Calculated properties

r2SCAN+rVV10 gives trigonal calcium digermanide [P-3m1] an elongation ratio of the Wulff shape of 1.07, a flatness of the minimum-surface-energy crystal shape of 1, a ⟨γ⟩_Wulff of 0.834 J m-2, a nanoparticle formation energy (size 5 nm) of -0.402 eV atom⁻¹ and a Wadell sphericity of the Wulff polyhedron of 0.95.

r2SCAN+rVV10 predicts that monoclinic O7Si2SrZr [P21/c] (remark: with most of the surface rearranged) has an elongation ratio of the Wulff shape of 1.18, a flatness of the minimum-surface-energy crystal shape of 1.09, a fraction of the Wulff shape covered by the predominant {hkl} family of 32 %, a ⟨γ⟩_Wulff of 1.29 J m-2, a nanoparticle formation energy (size 5 nm) of -3.245 eV atom⁻¹ and a Wadell sphericity of the Wulff polyhedron of 0.904.

DFT (r2SCAN) gives monoclinic NbNpO4 [C2/c] an elongation ratio of the Wulff shape of 1.07, a flatness of the minimum-surface-energy crystal shape of 1.27, a fraction of the Wulff shape covered by the predominant {hkl} family of 25 %, a ⟨γ⟩_Wulff of 0.966 J m-2, a nanoparticle formation energy (size 5 nm) of -3.171 eV atom⁻¹ and a Wadell sphericity of the Wulff polyhedron of 0.93.

r2SCAN+rVV10 predicts that tetragonal BeTa2 [I4/mcm] has an elongation ratio of the Wulff shape of 1.03, a flatness of the minimum-surface-energy crystal shape of 1, a fraction of the Wulff shape covered by the predominant {hkl} family of 46 %, a ⟨γ⟩_Wulff of 3.24 J m-2, a nanoparticle formation energy (size 5 nm) of 0.184 eV atom⁻¹ and a Wadell sphericity of the Wulff polyhedron of 0.97.

r2SCAN+rVV10 predicts that Y5Te7 [C2/m] has an elongation ratio of the Wulff shape of 1, a flatness of the minimum-surface-energy crystal shape of 1.13, a fraction of the Wulff shape covered by the predominant {hkl} family of 44 %, a ⟨γ⟩_Wulff of 0.58 J m-2, a nanoparticle formation energy (size 5 nm) of -1.494 eV atom⁻¹ and a Wadell sphericity of the Wulff polyhedron of 0.89.

r2SCAN+rVV10 predicts that triclinic CaO5Si2 has an elongation ratio of the Wulff shape of 1.12, a flatness of the minimum-surface-energy crystal shape of 1.16, a fraction of the Wulff shape covered by the predominant {hkl} family of 21 %, a ⟨γ⟩_Wulff of 1.34 J m-2, a nanoparticle formation energy (size 5 nm) of -3.071 eV atom⁻¹ and a Wadell sphericity of the Wulff polyhedron of 0.911.

r2SCAN+rVV10 predicts that Hg3CdTe4 [P-43m] has an elongation ratio of the Wulff shape of 1, a flatness of the minimum-surface-energy crystal shape of 1, a ⟨γ⟩_Wulff of 0.25 J m-2 and a nanoparticle formation energy (size 5 nm) of -0.178 eV atom⁻¹.

DFT (r2SCAN) gives β-diniobium nitride an elongation ratio of the Wulff shape of 1.08, a flatness of the minimum-surface-energy crystal shape of 1, a fraction of the Wulff shape covered by the predominant {hkl} family of 47 %, a ⟨γ⟩_Wulff of 2.59 J m-2, a nanoparticle formation energy (size 5 nm) of -0.777 eV atom⁻¹ and a Wadell sphericity of the Wulff polyhedron of 0.95.

DFT (r2SCAN) gives Cr2MoO6 [P42/mnm] an elongation ratio of the Wulff shape of 1.35, a flatness of the minimum-surface-energy crystal shape of 1, a ⟨γ⟩_Wulff of 1.31 J m-2, a nanoparticle formation energy (size 5 nm) of -2.165 eV atom⁻¹ and a {001} Wulff area fraction of 5 %.

r2SCAN+rVV10 gives tetragonal AuBr6Cs2Pd [I4/mmm] (remark: with most of the surface rearranged) an elongation ratio of the Wulff shape of 1.11, a flatness of the minimum-surface-energy crystal shape of 1, a fraction of the Wulff shape covered by the predominant {hkl} family of 50 %, a ⟨γ⟩_Wulff of 0.30 J m-2, a nanoparticle formation energy (size 5 nm) of -0.995 eV atom⁻¹ and a Wadell sphericity of the Wulff polyhedron of 0.96.

r2SCAN+rVV10 gives tetragonal MoO6Sr2Zn an elongation ratio of the Wulff shape of 1.02, a flatness of the minimum-surface-energy crystal shape of 1, a fraction of the Wulff shape covered by the predominant {hkl} family of 26 %, a ⟨γ⟩_Wulff of 1.23 J m-2, a nanoparticle formation energy (size 5 nm) of -2.538 eV atom⁻¹ and a Wadell sphericity of the Wulff polyhedron of 0.96.

DFT (r2SCAN) predicts that tetragonal GeZr2 [I4/mcm] has an elongation ratio of the Wulff shape of 1, a flatness of the minimum-surface-energy crystal shape of 1.07, a ⟨γ⟩_Wulff of 1.953 J m-2, a nanoparticle formation energy (size 5 nm) of -0.500 eV atom⁻¹ and a Wadell sphericity of the Wulff polyhedron of 0.96.

DFT (r2SCAN) predicts that orthorhombic Hf4N6Zr [Cmcm] has an elongation ratio of the Wulff shape of 1.02, a flatness of the minimum-surface-energy crystal shape of 1.127, a fraction of the Wulff shape covered by the predominant {hkl} family of 35 %, a ⟨γ⟩_Wulff of 1.80 J m-2 and a nanoparticle formation energy (size 5 nm) of -1.705 eV atom⁻¹.

DFT (r2SCAN) gives Sc4ZrN5 [Immm] an elongation ratio of the Wulff shape of 1, a flatness of the minimum-surface-energy crystal shape of 1, a ⟨γ⟩_Wulff of 1.434 J m-2, a nanoparticle formation energy (size 5 nm) of -2.015 eV atom⁻¹ and a Wadell sphericity of the Wulff polyhedron of 0.81.

r2SCAN+rVV10 gives rhombohedral Bi2S4Sr3Te2 [R-3m] an elongation ratio of the Wulff shape of 1, a flatness of the minimum-surface-energy crystal shape of 3.74, a fraction of the Wulff shape covered by the predominant {hkl} family of 61 %, a ⟨γ⟩_Wulff of 0.29 J m-2, a nanoparticle formation energy (size 5 nm) of -1.404 eV atom⁻¹ and a Wadell sphericity of the Wulff polyhedron of 0.67.

DFT (r2SCAN) gives monoclinic S3Se2Y6 [C2/m] an elongation ratio of the Wulff shape of 1, a flatness of the minimum-surface-energy crystal shape of 1.01, a fraction of the Wulff shape covered by the predominant {hkl} family of 66 %, a ⟨γ⟩_Wulff of 0.661 J m-2, a nanoparticle formation energy (size 5 nm) of -1.818 eV atom⁻¹ and a Wadell sphericity of the Wulff polyhedron of 0.81.